Calculations on C4H2N3S2 in P-1 with r2SCAN+rVV10 yield an average volume of carbon atoms by Bader partitioning of 8.5 Å3, an average volume of hydrogen atoms by Bader partitioning of 5.9 Å3, an average volume of nitrogen atoms by Bader partitioning of 15.0 Å3 and an average volume of sulfur atoms by Bader partitioning of 20.2 Å3.
Calculations on Cd2BaLi2Ge2 in R-3m with DFT (r2SCAN) yield an average volume of lithium atoms by Bader partitioning of 3.9 Å3, an average volume of barium atoms by Bader partitioning of 29.2 Å3, an average volume of cadmium atoms by Bader partitioning of 27.5 Å3 and an average volume of germanium atoms by Bader partitioning of 34.2 Å3.
Calculations on GaRuV6 in Pm-3 with DFT (r2SCAN) yield an average volume of vanadium atoms by Bader partitioning of 11.5 Å3, an average volume of ruthenium atoms by Bader partitioning of 20.6 Å3 and an average volume of gallium atoms by Bader partitioning of 17.0 Å3.
With DFT (r2SCAN), we obtain for AlAuS2 in C2/c an average volume of gold atoms by Bader partitioning of 24.2 Å3, an average volume of aluminum atoms by Bader partitioning of 4.7 Å3 and an average volume of sulfur atoms by Bader partitioning of 23.5 Å3.